Calculated properties

| Formula | Case | Method | Remark | Initial-state oxygen 1s core-electron binding energy minus its mean value in the film without defects [eV] | Initial-state contribution to the O 1s binding energy shift, referenced to the same atom with no defect present [eV] |
|---|---|---|---|---|---|
| InGaZnO4 in a low-density amorphous state at 5.53 g/cm³ | O atom (bonded to 1 Ga and 2 Zn; 3.46 Å from the defect) at an O vacancy (charge 0; the missing O was bonded to 1 In, 1 Ga and 2 Zn; nearest metals Ga at 1.6 Å, Zn at 1.8 Å, In at 2.2 Å, Zn at 2.6 Å and Ga at 3.5 Å) | r2SCAN | not checked against measurements; a learned potential made the glass; with the core hole its sign may differ | -0.26 | -0.14 |